HSE06 on r²SCAN geometries gives an O atom (bonded to 1 In, 1 Ga and 1 Zn; 3.23 Å from the defect) at an O vacancy (charge 0; the missing O was bonded to 2 In and 2 Zn; nearest metals In at 1.7 Å, Zn at 1.9 Å, In at 2.1 Å, Zn at 2.1 Å and Ga at 3.4 Å) in amorphous InGaZnO4 of low density (5.24 g/cm³) (remark: such values missed their lab check; a learned potential made the glass) a ¹⁷O quadrupolar coupling constant C_Q of 4.74 MHz.